Computed values

Crystal & Symmetry & Case & Method & Remark & E_surf [J m-2] \\
\hline
Mn2NiAl3 & P4/mmm & (110) surface, 3.9 Å film & WC & doubtful: it includes the strain energy of another functional's geometry & 2.14 \\